{"compound": "Hf7N(11-22) surface", "space_group": "P6_3/mmc", "method": "r²SCAN", "specific surface energy [J/m2]": 2.12}
{"compound": "Pt4Ag4Ga", "space_group": "P-3m1", "method": "r²SCAN", "shear modulus of elasticity [GPa]": 47, "Young modulus [GPa]": 129}
{"compound": "InMoAs22Te12Se24", "space_group": "Pm", "method": "r2SCAN+rVV10", "bulk modulus [GPa]": 27}
{"compound": "Ac2IrN3(001) surface", "space_group": "Immm", "method": "r2SCAN+rVV10", "specific surface energy [J/m2]": 1.31}
{"compound": "BiZn6IO8F8", "space_group": "P2/m", "method": "r2SCAN+rVV10", "shear modulus of elasticity [GPa]": 50, "Young modulus [GPa]": 134}
{"compound": "RbHf2Zr2N5", "space_group": "R-3m", "method": "r2SCAN+rVV10", "E_f [eV atom⁻¹]": -1.78}
{"compound": "Zn4PS2Cl", "space_group": "I-42m", "method": "HSE", "net spin moment [μB/atom]": 0.00}
{"compound": "omega-Zr", "method": "r²SCAN", "E_f [eV atom⁻¹]": 0.00}
{"compound": "InGa3Te4", "space_group": "R3m", "method": "HSE", "computed minimum direct band gap [eV]": 1.08, "computed fundamental gap including spin–orbit effects [eV]": 0.88}
{"compound": "Ti4TcO10", "space_group": "I4_1/a", "method": "r²SCAN", "shear modulus of elasticity [GPa]": 62, "Young modulus [GPa]": 169}
{"compound": "WMoO6(001) surface", "space_group": "P2_1/m", "method": "r2SCAN+rVV10", "ionization energy (IE) calculated with a semilocal XC functional [eV]": 8.52, "electron affinity (semilocal DFT) [eV]": 6.80}
{"compound": "NaMg2InTe4", "space_group": "Pmn2_1", "method": "the study of doping limits (r2SCAN+rVV10, against HSE06's band edges)", "p-type pinning level E_pin − E_VBM [eV]": 1.03, "n-type doping limit (E_CBM − EF) [eV]": 0.80, "min(n-type doping limit below CBM, p-type doping limit above VBM) [eV]": 0.80}
{"compound": "InGa4N5(312) surface", "space_group": "I-4", "method": "r²SCAN", "specific surface energy [J/m2]": 1.88}
{"compound": "InGa14SbO24", "space_group": "P1", "method": "r2SCANh", "computed fundamental gap including spin–orbit effects [eV]": 2.21, "theoretical density [g/cm^3]": 6.02, "energy above the convex hull of competing phases [meV per atom]": 52}
{"compound": "TaNb2Ga2C2(0001) surface", "space_group": "P6_3/mmc", "system": "slab: large", "method": "RPBE", "RPBE Ead(CO) [eV]": -0.42}
{"compound": "RbCuTe", "space_group": "P6_3/mmc", "method": "r2SCAN+rVV10", "computed band gap [eV]": 0.97}